Calculated properties

We ran r2SCAN+rVV10 on initially bare NbN(100), after replacing 1.3 N per nm² by 3 F each (periodic surface cell, 0.78 nm² in area) (remark: from a provisional projection) and found that its F-Nb ICOHP (avg.), added F attached to 1 Nb is -6.17 eV and its average covalent bond order ICOBI between F and Nb for newly added F bonded to 1 Nb is 0.75.